{"compound": "surface reaction Al(N(CH₃)₂)3I(ads) → Al(N(CH₃)₂)3(ads) + I(ads) on Al₃Ta(110) with Al termination", "method": "rev-vdW-DF2", "transition-state Al–I bond length for the bond being broken [Å]": 3.35, "ν‡ (magnitude of the imaginary frequency, fixed slab) [cm-1]": 40, "net charge on the adsorbate at the saddle point (Bader partitioning) [e]": -1.16, "change in forward activation energy on including zero-point energy [eV]": -0.03}
{"compound": "cleavage of iodine from surface-bound Al(CH₃)ClI, with Al(CH₃)Cl and I both staying adsorbed, on Al₃Ti(110) terminated by aluminum", "method": "rev-vdW-DF2", "transition-state Al–I bond length for the bond being broken [Å]": 3.17, "ν‡ (magnitude of the imaginary frequency, fixed slab) [cm-1]": 22, "net charge on the adsorbate at the saddle point (Bader partitioning) [e]": -1.09, "change in forward activation energy on including zero-point energy [eV]": 0.00}